Computed values

Randomly placed Si atoms on V sites in VSi2 (P6222) (3.2 per 100 lattice sites, or 10% of the V sites) was studied in PBEsol, where its electronic density of states at the Fermi energy, N(EF) equals 0.53 states/(eV atom).
polar Pca2₁ HfO2 containing Sr on 6.25% of cation sites together with compensating O-site vacancies on 3.12% of O sites (at zero stress, single quasirandom Hf30Sr2O62 supercell without domain walls, tensor axes: 1 long axis, 3 along P (P = 0 in fluorite)) was studied in LDA (remark: not checked against measurements), where its piezoelectric coefficient e33 equals -1.47 C/m2, its piezoelectric coefficient e31 equals -1.03 C/m2, its piezoelectric coefficient e32 equals -1.55 C/m2, its piezoelectric coefficient e15 equals -0.17 C/m2 and its piezoelectric coefficient e24 equals 0.54 C/m2.
the gas-phase reaction Ge(OiPr)2 → Ge(OH)(OiPr) + propene was studied in ωB97M-V//PBE0-D3(BJ) (remark: not checked against measurements), where its enthalpy of reaction at 298 K equals 59.7 kJ/mol, its reaction Gibbs free energy at 298 K and 1 bar equals 7 kJ/mol, its reaction Gibbs free energy at 500 K and 1 bar equals -31 kJ/mol and its reaction Gibbs free energy at 700 K and 1 bar equals -68 kJ/mol.
Within RPBE, off-center Cl on Ni's site in Ni2Al3 (P-3m1) (remark: not checked against measurements) is found to have a formation energy above that of the most favorable Cl site, at the Ni-rich extreme where the formation energy of a native defect falls to zero of 0.00 eV, a formation energy above that of the most favorable Cl site, at the Al-rich extreme where the formation energy of a native defect falls to zero of 0.00 eV and a defect formation energy relative to the lowest-energy Cl site, with chemical potentials halfway between their extremes of 0.00 eV.
Within rev-vdW-DF2, the band of the In-O stretch of OH bonded to Hf and In (mixed with the skeletal bend at Hf bonded to three Cl and two O; skeletal bend at OH bonded to three In; one mode per cell) at the reacting site after the step O-H* + HfCl4 → O-HfCl3* + HCl on hydroxyl-bearing (111) face of In2O3 (bixbyite structure) with 3.4 OH per nm² in bridging sites (1.8 nm² surface cell) (remark: the product may have lower forms) is found to have an average length of the stretching bonds of 2.197 Å.
Within LAK on r2SCAN geometries, an O atom (bonded to 2 Ga and 1 Zn; 3.74 Å from the defect) at interstitial H (charge -1; as H on metal; nearest metals In at 1.9 Å, In at 2.0 Å, In at 2.7 Å, Zn at 2.9 Å and In at 3.2 Å) in amorphous In-Ga-Zn-O (In:Ga:Zn = 3:1:1) (remark: such values missed their lab check; a learned potential made the glass; usually not the lowest form at this charge; includes a lasting rearrangement of the glass) is found to have a C_Q(¹⁷O) of 3.98 MHz.
Within PBEsol + SOC + Landauer transport, the (334) symmetric tilt boundary with tilt axis [1-10] in C11b WSi2 (remark: the same calculation in r2SCAN missed its lab check on pure metals' clean boundaries; sensitive to the cell, as the crystal has few channels) is found to have a resistance–area product (RA) of 15.3 fΩ m², an average probability of electron reflection of 69.1 % and a ballistic Landauer conductance per unit area of 0.04522 ×10¹⁵ S/m².
Within r2SCAN-D4//ωB97X-D3(BJ), dissociative electron capture by Al(CF3) in the gas phase to form Al⁻ and CF3 (remark: not checked against measurements) is found to have a thermochemical threshold at 0 K of 2.19 eV.
Within HSE06 on r2SCAN+rVV10 geometries, polar Pca2₁ Hf0.5Zr0.5O2 containing Sc on 6.25% of cation sites together with compensating O-site vacancies on 1.56% of O sites ((001) film, -1% biaxial strain, Hf15Zr15Sc2O63 SQS cell, homogeneous polarization switching via Pbcm with O crossing the cation planes) (remark: not checked against measurements) is found to have an activation barrier for ferroelectric switching of 173.0 meV per formula unit.
Within r2SCAN+rVV10, the reaction SiH2Cl2(g) → SiHCl2* + H* (dissociative adsorption) at the two atoms of one dimer (bare Si and bare Si) on clean Si(001)-2×1, strained by −1.5% in its plane (2.29 nm² cell) is found to have a zero-point vibrational contribution to the activation energy out of the adsorbed precursor state of -0.02 eV, a zero-point energy correction to the transition-state energy relative to the separated reactants of -0.01 eV, a zero-point energy correction to the adsorption energy before reaction of 0.01 eV and a ΔE_ZPE of the product state, referenced to the separated reactants of 0.02 eV.
Si-N bond breaking by H2O (H3PO4-assisted, aqueous, Si3N4 cluster model Si(NHSiH3)2(NH2)-NHSiH3) (explicit solvation by 3 further H2O, 1 mol dm⁻³ etchant, by an associative mechanism) was studied in ωB97M-V/SMD//B3LYP-D4 (remark: this method missed its lab check), where its electronic energy change from the isolated reactants to the product complex equals -96.0 kJ/mol.
the reaction Ni(cyclo[C(CHCH3)CHCHCHCH])(EtCp)* → Ni(EtCp)* + cyclo[C(CHCH3)CHCHCHCH]* on Ni/Si-terminated NiSi(111) was studied in optB88-vdW//rev-vdW-DF2 (remark: this method puts whole depositions too far uphill), where its reaction energy for separately adsorbed reactants and products equals -1.11 eV.
Within RPBE//rev-vdW-DF2, the elementary step N2H4* + Cl* → NH2NH* + HCl* on β-Mo2N(001) with mixed Mo/N termination (remark: not checked against measurements) is found to have a reaction energy for separately adsorbed reactants and products of 1.31 eV.
the gas-phase dissociation Si(CH2SiMe3)F3 → SiF3 + CH2SiMe3 was studied in r2SCAN-D4//ωB97X-D3(BJ) (remark: not checked against measurements), where its bond dissociation energy at 0 K equals 4.11 eV.
Al(C2H5)Br2* -> Al(C2H5)Br* + Br* on γ-TiAl(110) with Al termination was studied in harmonic transition-state theory on rev-vdW-DF2 (remark: this method missed its lab check on barriers), where its base-10 logarithm of the forward reaction rate constant in s⁻¹ at 200 °C equals 11.6, its base-10 logarithm of the forward reaction rate constant in s⁻¹ at 300 °C equals 11.8, its base-10 logarithm of the forward reaction rate constant in s⁻¹ at 400 °C equals 11.9, its common logarithm of the rate constant of the back reaction in s⁻¹ per site, at 300 °C and unit coverages equals 12.0 and its log10 of the reaction probability per gas-surface collision at 300 °C equals 0.0.
The exchange of a host Si atom with a neighboring Si vacancy in TaSi2 (#180) (migration path of 2.62 Å, initial-to-final site vector (0.32, 0.63, 0) in crystal coordinates) was studied in RPBE (remark: not checked against measurements), where its energy barrier Eb equals 0.67 eV.
Within r2SCAN + harmonic transition-state theory, oxygen vacancy near the a-Al2O3/a-SiO2 interface (1.2 Å into the amorphous Al2O3 from interface 1, total charge +2, reaction: H in the O vacancy + H on a nearby anion → the vacancy + H2) (remark: one path at one site in one model; an end point may not be fully relaxed; more than one step, with one saddle converged; the reactants have a lower arrangement; only H's modes are counted, with one too many at the saddle; no tunnelling; not checked against measurements) is found to have a forward H/D kinetic isotope effect at 125 °C of 1.4 and a forward H/D kinetic isotope effect at 400 °C of 1.1.
Within transition-state theory on CCSD(T)//PBE0-D3(BJ), the gas-phase reaction B(OEt)3 + HF → BF(OEt)2 + EtOH (remark: not checked against measurements; the barrier from the reactants' complex may be much higher) is found to have a base-10 logarithm of the per-molecule reaction rate in s⁻¹ at 200 °C and p(co-reactant) = 100 Pa of -5.7, a base-10 logarithm of the per-molecule reaction rate in s⁻¹ at 300 °C and p(co-reactant) = 100 Pa of -4.3 and a base-10 logarithm of the per-molecule reaction rate in s⁻¹ at 400 °C and p(co-reactant) = 100 Pa of -3.2.
The removal of one surface atom as SiF(g) on Si0.5Ge0.5(100)-(2×1), one H per dimer atom, with 0.8 H per nm² then replaced by F (1.23 nm² supercell) was studied in RPBE//r2SCAN+rVV10 (remark: not checked against measurements; an upper bound; one random arrangement of the alloy), where its energy of removal at the most favourable site found, using surface ligands where any are needed equals 5.08 eV.
Within PBE0-D3(BJ) on r2SCAN+rVV10 geometries, one HCl molecule in a-C:H with a hydrogen content of 36 at.% (simulation cell C96H54) (remark: not checked against measurements; the glass is a bond-switching model; for the intact gas, which may also react with the glass; in some cells a lower path may be missing) is found to have a median permeation activation energy EP (5 cells, maximum along the most favorable pathway through the glass, measured from the free gas) of 2.15 eV and a median diffusion activation energy ED (5 cells, maximum along the most favourable pathway through the glass, measured from the most stable site) of 2.34 eV.
the isolated neutral Zn–Ba diatomic system (ΔE = E_pair − ΣE_atom, lowest electronic state identified) was studied in scalar-relativistic ωB97M-V (remark: not checked against measurements), where its interaction energy at a separation of 2.2 Å equals 3.301 eV, its interaction energy at a separation of 2.4 Å equals 2.157 eV, its interaction energy at a separation of 2.6 Å equals 1.367 eV, its interaction energy at a separation of 2.8 Å equals 0.958 eV, its interaction energy at a separation of 3 Å equals 0.545 eV and its interaction energy at a separation of 3.25 Å equals 0.229 eV.
Within scalar-relativistic r2SCAN, the isolated neutral Ge–Ru diatomic system (for the lowest-energy unrestricted determinant found) is found to have a ⟨S²⟩ at 0.7 Å of 0.00, a ⟨S²⟩ at 0.8 Å of 0.00, a ⟨S²⟩ at 0.9 Å of 0.00, a ⟨S²⟩ at 1 Å of 0.00, a ⟨S²⟩ at 1.1 Å of 0.00 and a ⟨S²⟩ at 1.2 Å of 0.02.
Within r²SCAN, aluminum solute at the Σ11[1-10](332) symmetrical tilt grain boundary in face-centered cubic copper (preferred segregation site, areal solute density 1/1.20 nm⁻²) is found to have a smallest Al-Cu spacing around the Al solute of 2.52 Å, a net Bader charge of the Al solute of 1.53 e and a Voronoi cell volume of the Al solute of 13.2 Å3.
oxygen vacancy in amorphous In–Ga–Zn–O (In:Ga:Zn = 1:1:4) (averaged over 6 sites whose O site has 1 In and 3 Zn neighbours) was studied in HSE06 (remark: a learned potential made the glass; not checked against measurements), where its lowest single-hop vacancy migration barrier, charge +2 equals 0.44 eV.
the product complex of the gas-phase ligand exchange Cu(acac)2 + SiH2Cl2 → CuH(acac) + SiHCl2OC(CH3)(CHC(CH3)(O)) (doublet; acac: acetylacetonate) was studied in r2SCAN-D4//ωB97X-D3(BJ) (remark: not checked against measurements), where its ΔH_298 with respect to the isolated reactants equals -2.2 kJ/mol.
Within PBEsol, polar orthorhombic (Pca21) ZrO2 with Lu on 6.25% of the cation sites and Nb on 6.25% of the cation sites (stress-free, one quasi-random Zr28Lu2Nb2O64 cell, single domain, axis 1 the long one and 3 along the polarization as counted from fluorite) (remark: not checked against measurements) is found to have an elastic constant C11 of 353 GPa, an elastic constant C22 of 368 GPa, an elastic constant C33 of 357 GPa, an elastic constant C23 of 123 GPa, an elastic constant C13 of 108 GPa and an elastic constant C12 of 140 GPa.
The reaction Si-O + H2 → Si-H + H-O of one molecule with one Si-O bond in methyl-terminated OSG (SiCOH) with Me/Si = 1.0 (Si22C22O33H66 cell) (representative scissile bond of 1.63 Å, attacked Si center bearing 3 O and 1 C, departing O 2-fold coordinated by Si with a bond angle of 133°) was studied in rev-vdW-DF2 on r2SCAN+rVV10 geometries (remark: not checked against measurements; the glass is a bond-switching model), where its encounter complex energy relative to the infinitely separated molecule and glass equals 0.13 eV.
Within r2SCAN+rVV10, tetragonal P42/nmc Hf0.5Zr0.5O2 with Ba substituting 3.12% of the cation sites and charge-compensating vacancies on 1.56% of the O sites (lattice-matched to the polar phase's (001) plane under +2% biaxial strain, own minimum-energy orientation, cation disorder from a single Zr16Hf15BaO63 SQS) (remark: not checked against measurements; the tetragonal cell is distorted, and is tetragonal only on average) is found to have a smallest of the three pseudocubic lattice parameters of 5.082 Å, an intermediate pseudo-cubic cell parameter of 5.143 Å and a longest pseudocubic lattice parameter of 5.377 Å.
Ge_Zr in m-ZrO2 (μ_tot(q = +1) = 1 μB, μ_tot(q = 0) = 0 μB) was studied in HSE06 (remark: the host itself traps this carrier about as well), where its transition level ε(+1/0) measured from the VBM equals 0.62 eV and its donor ionization energy (+1/0) equals 4.67 eV.
Within r2SCAN+rVV10, the reaction Si2H6(g) → SiH3* + SiH3* (dissociative adsorption; SiH3 goes to the C atom and SiH3 to the Si atom) at an atom of a step's edge and a top atom bonded to it (bare C and bare Si) on otherwise H-covered 4H-SiC(0001) with bilayer steps (2.62 nm² cell) is found to have a new Si-C bond length in the product of 1.91 Å and a d(Si-Si) of the new bond, product of 2.39 Å.
Within r²SCAN, Si at the Σ17 (530)[001] symmetric tilt boundary in bcc Mo (A = 0.87 nm² per solute) (remark: only its sign was checked against measurements) is found to have a Rice-Wang change in cleavage work per impurity atom (negative when embrittling), impurity at its minimum-energy site on either cleaved surface of -1.12 eV and a work of separation with solute minus that without, per area (solute at the most stable site of either fracture surface) of -0.21 J m⁻².
The reaction Si2H6(g) → Si2H5* + H* (dissociative adsorption) at the two atoms of one dimer (bare Si and bare Si) on clean Si(001)-(2×1) with one Ga substituted at the closest like top-layer site that is not bonded to the reaction site (2.36 nm² supercell) was studied in rev-vdW-DF2//r2SCAN+rVV10 (remark: r2SCAN+rVV10 missed its lab check on barriers), where its forward reaction barrier from the adsorbed state equals 0.25 eV, its TS energy vs. separated reactants equals -0.30 eV, its activation energy of the reverse reaction equals 2.03 eV and its ΔE‡_overall, largest rise from any state to a subsequent one equals 0.25 eV.